Simulation summary

DFT-r2SCAN gives Li2SnF6 in P-31m (remark: doubtful: two programs disagree under PBEsol) a basal-plane (⊥ c) lattice thermal conductivity at T = 300 K of 4.406 W/m·K.

AM05 gives YRh2Ga3 in P6/mmm a density of states within about 0.2 eV of the Fermi energy of 0.560 states/eV per atom.

Stillinger-Weber (force field) predicts that Cd₄SSe₂Te in P4̄m2 has a mean atomic volume of 28.4 Å³ per atom.

DFT-HSE06 gives MoIr₅ in Cmmm a lowest Γ-point phonon frequency excluding acoustic modes (imaginary reported as negative) of 93.29 cm-1.